Simulation summary

## Sr2WO5 (Pnma), +1% biaxial strain in the (001) plane
PBE results
longest distance from O to its first shell of neighbours: 2.095 Å
strain normal to the (001) plane: -0.783 %

## Sr2HfTiO6 (Amm2), -1.6% biaxial strain in the (001) plane
PBEsol results
longest distance from O to its first shell of neighbours: 2.043 Å
strain normal to the (001) plane: 1.301 %

## Ca2Mg2OF6 (Pmmn), -1% biaxial strain in the (001) plane
PBEsol results
longest distance from O to its first shell of neighbours: 2.224 Å
strain normal to the (001) plane: 0.691 %

## Si2N2O (Cmc21), -1.6% biaxial strain in the (001) plane
PBEsol results
longest distance from O to its first shell of neighbours: 1.627 Å
strain normal to the (001) plane: 0.315 %

## Sn2OF2 (C2/m), +0.5% biaxial strain in the (001) plane
rev-vdW-DF2 results
longest distance from O to its first shell of neighbours: 2.126 Å
strain normal to the (001) plane: -0.373 %

## Na12Au2CuAgO8 (Amm2)
PBE results
longest distance from O to its first shell of neighbours: 2.416 Å

## scandium orthoniobate (Cmmm), +3% uniaxial strain along [010]
PBE results
longest distance from O to its first shell of neighbours: 2.255 Å
mean transverse strain: -0.321 %

## MgCdZn2O4 (Amm2), -2.4% biaxial strain in the (001) plane
PBE results
longest distance from O to its first shell of neighbours: 2.240 Å
strain normal to the (001) plane: 2.376 %

## TaNbO5 (P2/m), +2.25% biaxial strain in the (001) plane
PBE results
longest distance from O to its first shell of neighbours: 1.947 Å
strain normal to the (001) plane: -0.767 %

## SnGeO4 (Pnc2), -3% biaxial strain in the (001) plane
r2SCAN results
longest distance from O to its first shell of neighbours: 2.072 Å
strain normal to the (001) plane: 3.231 %

## KLaTi2O6 (Amm2), at 4 GPa
PBE results
longest distance from O to its first shell of neighbours: 2.014 Å
change in volume: -2.841 %

## titania-II (Pbcn), -1% uniaxial strain along [001]
LDA results
longest distance from O to its first shell of neighbours: 2.061 Å
mean transverse strain: 0.331 %

## tantalum(V) oxide (Cmmm), -1% biaxial strain in the (100) plane
PBE results
longest distance from O to its first shell of neighbours: 2.207 Å
strain normal to the (100) plane: 0.691 %

## β-Y2Si2O7 (C2/m), +0.8% uniaxial strain along [001]
PBE results
longest distance from O to its first shell of neighbours: 1.651 Å
mean transverse strain: -0.263 %

## GdGa3O6 (Cm), +1.2% biaxial strain in the (001) plane
PBE results
longest distance from O to its first shell of neighbours: 2.326 Å
strain normal to the (001) plane: -0.685 %

## silicon dioxide (Pna21), +3% uniaxial strain along [001]
PBE results
longest distance from O to its first shell of neighbours: 1.626 Å
mean transverse strain: -0.152 %